Simulation summary

Calculations on In on Hf's site in HfO2 (space group Pca21) (charge +1, spin 1, about C1 symmetry, nucleus: O with 3 Hf at 2.06 to 2.15 Å, 2.73 Å from the atom with the most spin) with HSE06 hybrid DFT (remark: a lower, rearranged state exists; the electron may be partly the host's own) yield a smallest-magnitude principal value of the ¹⁷O hyperfine tensor of 0.73 MHz, a ¹⁷O principal hyperfine coupling constant (middle by magnitude) of 0.82 MHz, a largest-magnitude principal value of the ¹⁷O hyperfine tensor of -10.9 MHz and a core spin-polarisation contribution to A$_{iso}$(¹⁷O) of 3.21 MHz.
Calculations on the complex formed by a substitutional La impurity at the Al site and a substitutional Zr impurity at the Al site in α-Al$_{2}$O$_{3}$ (space group No. 167) (charge 0, spin 1/2, about C3 symmetry, nucleus: O with 3 Al at 1.81 to 1.94 Å and 1 La at 2.15 Å, 4.06 Å from the atom with the most spin, mean of 3 alike) with HSE06 hybrid DFT yield a smallest-magnitude principal value of the ¹⁷O hyperfine tensor of -1.62 MHz, a ¹⁷O principal hyperfine coupling constant (middle by magnitude) of -1.64 MHz, a largest-magnitude principal value of the ¹⁷O hyperfine tensor of -3.40 MHz and a core spin-polarisation contribution to A$_{iso}$(¹⁷O) of 0.20 MHz.